DFT results

When monoclinic Ag₈PbCd₃Si₄Te₈Se₈ [C2] is calculated with r²SCAN+rVV10, the mass density is 5.86 g/cc, the energy above the convex hull of competing phases is 78 meV atom⁻¹ and the atomisation energy per atom is 3.19 eV per atom.
We ran r²SCAN+rVV10 on triclinic LiTi₅Te₁₀ [P1̄] and found that its E_f is -0.87 eV per atom.
We ran r²SCAN on the (10-10) surface of NiAs-type MnSb [P63/mmc] and found that its work function φ is 4.64 eV.
When trigonal CdS₂O₆F₂ [P3̄] is calculated with r²SCAN+rVV10, the net spin moment is 0.00 μB/atom.
When monoclinic LiN₃ [C2/m] is calculated with r²SCAN+rVV10, without spin-orbit coupling, at 300 K, the conduction-band density of states effective mass is 2.44 m_e and the hole density-of-states effective mass is 3.63 m_e.
When triclinic Si₂₄TeSe₄₇(11̄0) [P1] is calculated with r²SCAN+rVV10, the surface energy is 0.12 J m-2.
When the (100) surface of Cu2GaTe3 [Cc] is calculated with r²SCAN+rVV10, the surface energy is 0.61 J m-2.
When monoclinic TlAs₃O₈ [C2/c] (elements: metals) is calculated with HSE, the E_form of the lowest-energy stoichiometric antisite pair is 3.92 eV.
When Ta4SiTe4 [Pbam] is calculated with r²SCAN+rVV10, the bulk modulus K is 31 GPa.
When the point defect B_S in orthorhombic KSO₂Br [Pmmn] is calculated with the study of a defect (r²SCAN+rVV10, against HSE06's band edges, with one trapped carrier's self-interaction removed), the defect formation energy at mid-gap under the most favorable growth conditions is 1.92 eV.
We ran r²SCAN+rVV10 on Li3Ca3In8 [Immm] and found that its E_f is -0.45 eV per atom.
We ran GGA-PBEsol on hexagonal YSi₂ and found that its E_f is -0.62 eV per atom.